Computed values

Crystal, Space group, System, Functional, Remark, Result
interstitial Ir atom in hydrogenated amorphous silicon containing 10 at.% hydrogen, -, "q = +1, midgap Fermi level, mean over the most stable site in each supercell", PBEsol on r2SCAN geometries, not checked against measurements; a learned potential made the glass; the glass settled further in some cells, dissolution energy relative to bulk Ir -0.90 eV; E_sol vs. isolated Ir atom -9.28 eV
"m-HfO2(001), aminated, with bridging NH2 and bridging OH densities of 3.8 and 3.8 per nm² respectively", -, "band of the bend of OH bonded to two Hf (the higher in wavenumber of 2 such; 3 modes per cell) at the reacting site before the step N-H* + HfCl4 → N-HfCl3* + HCl, 1.1 nm² per periodic cell", r2SCAN+rVV10, not checked against measurements, IR intensity per cell from the dynamic dipole normal to the surface 1.3 km/mol
"α-quartz SiO2(0001) with 9.7 geminal silanols per nm², then modified (OH replaced by Cl: 6.3 per nm²)", -, "recoil ejection of SiCl2 from the surface, kick along the outward normal to the group SiCl2 as a whole, which has 2 Si-O bonds to the surface and whose Si lies 3.86 Å below the highest atom, 1.44 nm² cell at 0 K, one trajectory after a recoil of 27.9 eV, the departing fragment being the kicked atoms with any ligands that hung on them, less any that have broken away", r2SCAN molecular dynamics, -, rise of the departing fragment at a time of 66.77 fs 3.51 angstrom; rise of the departing fragment at a time of 80.27 fs 4.01 angstrom
a-InGaO (In:Ga = 1:1), -, "O atom (bonded to 2 In and 1 Ga; 2.14 Å from the defect) at interstitial H (charge -1; as a hydroxyl; nearest metals In at 2.4 Å, Ga at 2.6 Å, In at 2.8 Å, Ga at 3.1 Å and Ga at 3.3 Å)", LAK on r2SCAN geometries, "such values missed their lab check; a learned potential made the glass; metals trap two of the electrons, and in HSE06 such forms are almost never as stable as charge +1", ¹⁷O quadrupole coupling C_Q (eQV_zz/h) 4.53 MHz
H:GaP(001)-2×2, -, "reaction Mg(C5H5)2(g) + H* → MgC5H5* + C5H6(g) (exchange with a surface group; the molecule's C atom bonds to the surface group's H atom, and the rest of the molecule stays on the surface) at a surface P atom, every dimer bearing a single H, lateral cell area of 1.18 nm²", transition-state theory on r2SCAN+rVV10, not checked against measurements; the products lie above the transition state, log10(k/s⁻¹) from the adsorbed state at 400 °C 8.0; log10(k/s⁻¹) from the adsorbed state at 550 °C 8.9; log10(k/s⁻¹) from the adsorbed state at 700 °C 9.6
α-GaN, -, "Sc–Li defect pair (Sc(Ga)–Li(Ga)), charge 0, spin 1, about Cs symmetry, nucleus: Ga with 4 N at 1.93 to 1.96 Å, 1.96 Å from the atom with the most spin, mean of 2 alike", r2SCAN on HSE06 geometries, -, C_Q(⁶⁹Ga) 12.2 MHz; N↑ − N↓ in the atom's Voronoi cell -0.005 electrons
a-InGaZnO4 cooled at a rate of 270 × 10¹² K/s, -, "O atom (neighbours Ga at 1.90 Å (which has 5 O), Ga at 2.04 Å (5 O), In at 2.12 Å (6 O), In at 2.30 Å (6 O)), defect-free, melt-quenched sample 7, broadened by 1 eV, energy scale aligned to the experimental peak of ZnO", LAK with a full core hole on r2SCAN geometries, not checked against measurements; a learned potential made the glass, X-ray absorption cross-section σ at O K-edge peak 1 of 2 1.10 Mb; cross section at the 2nd of 2 maxima in the O K-edge NEXAFS 0.73 Mb
amorphous 2:1:1 indium-gallium-zinc oxide, -, "Ga atom (bonded to 5 O; 3.81 Å from the defect) at an O vacancy holding one H (charge -1; as H on metal; the missing O was bonded to 1 In, 1 Ga and 1 Zn; nearest metals Zn at 1.5 Å, Ga at 1.8 Å, In at 2.0 Å, Ga at 2.7 Å and Zn at 3.5 Å)", LAK on r2SCAN geometries, "such values missed their lab check; a learned potential made the glass; the structure isn't a minimum in HSE06; it may ionize in a larger cell; metals trap two of the electrons, and in HSE06 such forms are almost never as stable as charge +1", C_Q(⁷¹Ga) -8.6 MHz
reaction RuCp2* → Ru(Cp)* + (Cp)* on Al-terminated RuAl(100) precovered with 5.0 C2H5 per nm², -, slab cell with a surface area of 1.61 nm², harmonic transition-state theory on optB88-vdW//rev-vdW-DF2, "the same calculation in rev-vdW-DF2 missed its lab check on clean surfaces' barriers; a lower path may have been missed; DFT didn't follow the whole path; may be too fast, as any rise to the separated fragments isn't counted", "base-10 logarithm of the forward reaction rate constant in s⁻¹ at 200 °C -19.4; base-10 logarithm of the forward reaction rate constant in s⁻¹ at 300 °C -14.0; base-10 logarithm of the forward reaction rate constant in s⁻¹ at 400 °C -10.2; log10 of the reactive sticking coefficient at 300 °C, neglecting site blocking by the layer -25.2"
"fluorinated α-Al2O3(0001) with 15.3×10¹⁴ bridging F/cm², after adsorbing 5.8×10¹⁴ HF/cm²", -, 1.37 nm² slab cell, r2SCAN+rVV10, "a rebuilt layer, which a real surface needn't reach", "mean net atomic charge (Bader) of added F with 1 Al neighbors -0.84 e; r(F-Al), average bond length for added F atoms bonded to 1 Al 1.722 angstrom"
rutile SnO2, "P4_2/mnm, No. 136", "Cd atom occupying a Sn lattice site, charge 0, spin 1, about D2h symmetry, nucleus: O with 2 Sn at 2.04 to 2.05 Å and 1 Cd at 2.15 Å, with the most spin, mean of 4 alike", HSE06, -, atomic p spin population ρ_p (PAW sphere) 0.233 electrons
F_O in a-Ga2O3, -, "Ga–O bond distances of 1.84, 1.84 and 1.91 Å at this oxygen site before the defect is introduced", HSE06, "a learned potential made the glass; not checked against measurements; one site in one model; one of its charges may have a lower form; may include the glass's own relaxation; the ion has left its site, so it's more like an interstitial near a neutral vacancy; includes a lasting rearrangement of the glass", (-1/+1) thermodynamic transition level below the conduction band edge 0.04 eV